Crystal & Symmetry & Functional & Result \\
\hline
Ag6SbBr12 & R-3 & r2SCAN+rVV10 & states at the Fermi level per eV per atom of its element (Ag 4d) 0.33; states at the Fermi level per eV per atom of its element (Sb 5s) 0.17; states at the Fermi level per eV per atom of its element (Sb 5p) 0.017; states at the Fermi level per eV per atom of its element (Br 4p) 0.37 \\
Zr-Rh-Cu compound Zr$_4$Rh$_3$Cu & Pmmm & DFT (r2SCAN) & states at the Fermi level per eV per atom of its element (Zr 4d) 0.84; states at the Fermi level per eV per atom of its element (Rh 4d) 0.56; states at the Fermi level per eV per atom of its element (Cu 3d) 0.099 \\
Au2InTe & P4/mmm & DFT (r2SCAN) & states at the Fermi level per eV per atom of its element (Au 5d) 0.10; states at the Fermi level per eV per atom of its element (In 5s) 0.13; states at the Fermi level per eV per atom of its element (In 5p) 0.37; states at the Fermi level per eV per atom of its element (Te 5s) 0.038; states at the Fermi level per eV per atom of its element (Te 5p) 0.48 \\
Ca$_3$Ge$_3$Si & C2/m & DFT (r2SCAN) & states at the Fermi level per eV per atom of its element (Ca 3d) 0.37; states at the Fermi level per eV per atom of its element (Ge 4s) 0.024; states at the Fermi level per eV per atom of its element (Ge 4p) 0.32; states at the Fermi level per eV per atom of its element (Si 3p) 0.14 \\
zirconium zinc antimonide Zr$_5$ZnSb$_3$ & P6$_3$/mcm & DFT (r2SCAN) & states at the Fermi level per eV per atom of its element (Zr 4d) 0.63; states at the Fermi level per eV per atom of its element (Zn 3d) 0.015; states at the Fermi level per eV per atom of its element (Sb 5s) 0.010; states at the Fermi level per eV per atom of its element (Sb 5p) 0.074 \\
Y-Au-Al compound YAuAl$_4$ & Cmcm & DFT (r2SCAN) & states at the Fermi level per eV per atom of its element (Y 4d) 0.45; states at the Fermi level per eV per atom of its element (Au 5d) 0.063; states at the Fermi level per eV per atom of its element (Al 3p) 0.19 \\
Ta-Rh-Ir compound TaRh$_2$Ir & P4/mmm & DFT (r2SCAN) & states at the Fermi level per eV per atom of its element (Ta 5d) 0.15; states at the Fermi level per eV per atom of its element (Rh 4d) 0.41; states at the Fermi level per eV per atom of its element (Ir 5d) 0.42 \\
actinium thallium oxide AcTl$_2$O & P4/nmm & r2SCAN+rVV10 & states at the Fermi level per eV per atom of its element (Ac 6d) 0.17; states at the Fermi level per eV per atom of its element (Ac 5f) 0.044; states at the Fermi level per eV per atom of its element (Tl 6s) 0.049; states at the Fermi level per eV per atom of its element (Tl 6p) 0.39; states at the Fermi level per eV per atom of its element (O 2p) 0.027 \\
Rb$_2$TlTeSe & P2$_1$/m & r2SCAN+rVV10 & states at the Fermi level per eV per atom of its element (Tl 6s) 0.15; states at the Fermi level per eV per atom of its element (Tl 6p) 0.062; states at the Fermi level per eV per atom of its element (Te 5s) 0.014; states at the Fermi level per eV per atom of its element (Te 5p) 0.25; states at the Fermi level per eV per atom of its element (Se 4p) 0.10 \\
Ba3Th2PuN6 & C2/m & DFT (r2SCAN) & states at the Fermi level per eV per atom of its element (Ba 5d) 0.007; states at the Fermi level per eV per atom of its element (Th 6d) 0.003; states at the Fermi level per eV per atom of its element (Th 5f) 0.003; states at the Fermi level per eV per atom of its element (Pu 6d) 0.002; states at the Fermi level per eV per atom of its element (Pu 5f) 0.074; states at the Fermi level per eV per atom of its element (N 2p) 0.010 \\
Nb-Ru-Pt compound NbRuPt$_2$ & P4/mmm & DFT (r2SCAN) & states at the Fermi level per eV per atom of its element (Nb 4d) 0.31; states at the Fermi level per eV per atom of its element (Ru 4d) 1.02; states at the Fermi level per eV per atom of its element (Pt 5d) 0.62 \\
Cr-Rh-Zn compound Cr$_2$Rh$_3$Zn & Pmmm & DFT (r2SCAN) & states at the Fermi level per eV per atom of its element (Cr 3d) 1.02; states at the Fermi level per eV per atom of its element (Rh 4d) 0.72; states at the Fermi level per eV per atom of its element (Zn 3d) 0.020 \\
BaRhAl4 & Pmma & DFT (r2SCAN) & states at the Fermi level per eV per atom of its element (Ba 5d) 0.40; states at the Fermi level per eV per atom of its element (Rh 4d) 0.26; states at the Fermi level per eV per atom of its element (Al 3p) 0.27 \\
Mg-Mn-Pd compound MgMnPd$_{14}$ & P4/mmm & DFT (r2SCAN) & states at the Fermi level per eV per atom of its element (Mn 3d) 0.097; states at the Fermi level per eV per atom of its element (Pd 4d) 1.06 \\
ruthenium bromide RuBr$_3$ & P6$_3$/mcm & r2SCAN+rVV10 & states at the Fermi level per eV per atom of its element (Ru 4d) 1.59; states at the Fermi level per eV per atom of its element (Br 4p) 0.35 \\
Mg-Ag-In-Sn compound MgAg$_7$In$_2$Sn$_2$ & I4/mmm & DFT (r2SCAN) & states at the Fermi level per eV per atom of its element (Ag 4d) 0.042; states at the Fermi level per eV per atom of its element (In 5s) 0.11; states at the Fermi level per eV per atom of its element (In 5p) 0.43; states at the Fermi level per eV per atom of its element (Sn 5s) 0.063; states at the Fermi level per eV per atom of its element (Sn 5p) 0.59 \\